DFT results

amorphous InGaZnO4, In atom (with a share of the trapped electrons; neighbours O at 2.17, 2.19, 2.26, 2.30 and 2.31 Å; nearest metal In at 2.97 Å; 3.21 Å from the defect) at interstitial H (charge -1; as a hydroxyl; nearest metals Ga at 2.5 Å, Ga at 2.5 Å, Ga at 2.8 Å, Ga at 2.9 Å and In at 3.0 Å) / HSE06 ΔSCF on r²SCAN geometries (remark: not checked against measurements; a learned potential made the glass; metals trap two of the electrons, and in HSE06 such forms are almost never as stable as charge +1; includes a lasting rearrangement of the glass; without the cell's charged background, about 0.2 eV higher per unit of positive charge) / In 3d core-level shift (CLS) from the mean In binding energy in the pristine film -0.18 eV